Calculated properties

With r²SCAN+rVV10, we obtain for the reaction N-H* + Hf(NEtMe)4 → N-Hf(NEtMe)3* + HNEtMe (Hf(NEtMe)4 = tetrakis(ethylmethylamido)hafnium) on amorphous Si3N4 surface with 4.3 F atoms and 4.3 NH groups per nm² (1.16 nm² cell) (remark: crowded by its periodic images; one patch of a glass that a learned potential made; the slab has a lower form) a H-N distance at the transition state (a bond that the reaction forms) of 1.38 Å, a Hf-N distance at the transition state (a bond that the reaction forms) of 2.60 Å, a N-H distance at the transition state (a bond that the reaction breaks) of 1.25 Å, a Hf-N distance at the transition state (a bond that the reaction breaks) of 2.19 Å, a lower bound on the transition state's imaginary frequency of 1118 cm-1 and a zero-point correction to the transition-state energy (relative to the separated reactants) of -0.03 eV.
Calculations on the reaction O-H* + Mo(NMe2)4 → O-Mo(NMe2)3* + HNMe2 (Mo(NMe2)4 = tetrakis(dimethylamido)molybdenum) on amorphous WO3 with 4.1 OH per nm² (a model of tungsten's native oxide) (1.46 nm² cell) with r²SCAN+rVV10 (remark: one patch of a glass that a learned potential made) yield a H-N distance at the transition state (a bond that the reaction forms) of 1.51 Å, a Mo-O distance at the transition state (a bond that the reaction forms) of 2.12 Å, a O-H distance at the transition state (a bond that the reaction breaks) of 1.06 Å, a Mo-N distance at the transition state (a bond that the reaction breaks) of 2.05 Å, a lower bound on the transition state's imaginary frequency of 164 cm-1 and a zero-point correction to the transition-state energy (relative to the separated reactants) of 0.05 eV.
With r²SCAN+rVV10, we obtain for the reaction C6H6N* + H2O → aniline + OH* at a full inhibitor layer of aniline (bound by aniline → C6H6N* + H*; 4.5 per nm²) on bare TiSi2 (C54) (001) (1.57 nm² cell) (remark: the saddle may be that of another motion; the slab has a lower form) a H-N distance at the transition state (a bond that the reaction forms) of 1.85 Å, a O-H distance at the transition state (a bond that the reaction breaks) of 0.98 Å, a N-Ti distance at the transition state (a bond that the reaction breaks) of 2.01 Å, a lower bound on the transition state's imaginary frequency of 77 cm-1 and a zero-point correction to the transition-state energy (relative to the separated reactants) of 0.07 eV.
Calculations on the reaction Mo(NtBu)2(NMe2)* + H2 → MoH(NtBu)(NHtBu)(NMe2)* on hydroxylated monoclinic ZrO2(-111), with 4.5 bridging OH per nm², carrying the product of O-H* + Mo(NtBu)2(NMe2)2 → O-Mo(NtBu)2(NMe2)* + HNMe2 (1.33 nm² cell) with r²SCAN+rVV10 yield a H-N distance at the transition state (a bond that the reaction forms) of 1.33 Å, a Mo-H distance at the transition state (a bond that the reaction forms) of 1.83 Å, a H-H distance at the transition state (a bond that the reaction breaks) of 1.08 Å and a lower bound on the transition state's imaginary frequency of 1268 cm-1.
With r²SCAN+rVV10, we obtain for the reaction O-H* + HfCp(NMe2)3 → O-Hf(C5H5)(NMe2)2* + HNMe2 (HfCp(NMe2)3 = (cyclopentadienyl)tris(dimethylamido)hafnium) on Si(100)-(2×1), with one OH and one H on each dimer, and every OH on the same side of the row (1.18 nm² cell) a H-N distance at the transition state (a bond that the reaction forms) of 1.34 Å, a Hf-O distance at the transition state (a bond that the reaction forms) of 3.57 Å, a O-H distance at the transition state (a bond that the reaction breaks) of 1.16 Å, a Hf-N distance at the transition state (a bond that the reaction breaks) of 2.17 Å, a lower bound on the transition state's imaginary frequency of 400 cm-1 and a zero-point correction to the transition-state energy (relative to the separated reactants) of -0.03 eV.
Calculations on the reaction Mo(NMe2)3* + H2 → MoH(NMe2)2* + HNMe2 on TiN(111), with a full layer of O in the places of the next N, and H on one O in three, carrying the product of O-H* + Mo(NMe2)4 → O-Mo(NMe2)3* + HNMe2 (0.93 nm² cell) with r²SCAN+rVV10 (remark: the precursor's own reaction is doubtful) yield a H-N distance at the transition state (a bond that the reaction forms) of 1.39 Å, a Mo-H distance at the transition state (a bond that the reaction forms) of 1.98 Å, a H-H distance at the transition state (a bond that the reaction breaks) of 0.93 Å, a Mo-N distance at the transition state (a bond that the reaction breaks) of 2.16 Å, a lower bound on the transition state's imaginary frequency of 1084 cm-1 and a zero-point correction to the transition-state energy (relative to the separated reactants) of 0.10 eV.